1. Zr2TaNbGe2 (Immm): PET-OMAD-S (machine-learned potential) bulk modulus 141 GPa
2. PbMg2Cl6 (P-31m), shear strain of +2.25% between the [1-100] and [11-20] directions: HSE06 hybrid DFT calculated smallest direct gap 5.266 eV, median energy of the optical transitions 10.64 eV, energy relative to the unstrained cell 0.836 meV/atom, shear stress 0.381 GPa
3. RhGa2 (Fm-3m): DFT (PBEsol) density of states within about 0.2 eV of the Fermi level 0.479 states/eV per atom, mean Fermi velocity 8.342 10⁵ m/s, shear modulus (Hill average) 23.86 GPa, Young's modulus (Hill average) 67.58 GPa, elastic constant C11 157.6 GPa, elastic constant C12 123.0 GPa
4. NiPbBr6 (R-3): HSE06 hybrid DFT formation energy -0.5 eV/atom
5. HfTiMoPd (P4mm), +3.6% biaxial strain parallel to (001): r2SCAN meta-GGA lattice constant a 3.366 Å, lattice constant c 6.221 Å, density 10.10 g/cm³, mean distance to the nearest neighbour 2.807 Å, shortest distance from Hf to its first shell of neighbours 2.864 Å, longest distance from Hf to its first shell of neighbours 3.366 Å
6. SnB2TiO6 (R-3): r2SCAN meta-GGA calculated smallest direct gap 2.283 eV
7. PdFeCl4 (I-4), ↑↓↑↓ spin order: DFT (PBEsol) largest spin moment on one atom 3.400 μB
8. CrAs2 (Pnn2): r2SCAN meta-GGA net magnetic moment 0.0 μB/atom
9. W2PdPtNi2 (P4mm): PET-OMat-S (machine-learned potential) shear modulus (Hill average) 82.75 GPa, Young's modulus (Hill average) 221.8 GPa, elastic constant C11 390.4 GPa, elastic constant C12 136.9 GPa, elastic constant C13 182.9 GPa, elastic constant C33 303.1 GPa
10. VAu (P4/mmm), -1.5% uniaxial strain along [001]: PBEsol+DMFT largest lasting moment of a d shell in the paramagnet 1.250 μB, largest instantaneous moment of a d shell 2.313 μB, mass enhancement of the quasiparticles 2.208
11. Ni2CuSn4 (R-3m): r2SCAN meta-GGA density of states within about 0.2 eV of the Fermi level 0.320 states/eV per atom, shear modulus (Hill average) 47.23 GPa, Young's modulus (Hill average) 122.5 GPa, elastic constant C11 156.1 GPa, elastic constant C12 75.51 GPa, elastic constant C13 67.93 GPa
12. BaRu2Ge2 (Fddd), +1.5% biaxial strain parallel to (010): DFT (PBEsol) density of states within about 0.2 eV of the Fermi level 0.297 states/eV per atom, energy relative to the unstrained cell 4.824 meV/atom, mean in-plane stress, positive in tension 2.438 GPa
13. Mn2Co3Al (Cmmm), +0.5% strain applied along the [001] axis: PBEsol+DMFT calculated band gap 0.0 eV
14. Hf4NbCrN6 (Amm2): rMS-RPBEl net magnetic moment 0.3 μB/atom
15. MgZnHg2SeTe3 (Amm2): vdW-DF2 calculated band gap 0.0 eV
16. Sr2Pd4As3 (I-4m2): PET-OMat-S (machine-learned potential) shear modulus (Hill average) 26.38 GPa, Young's modulus (Hill average) 71.36 GPa, elastic constant C11 115.3 GPa, elastic constant C12 52.51 GPa, elastic constant C13 66.66 GPa, elastic constant C33 129.1 GPa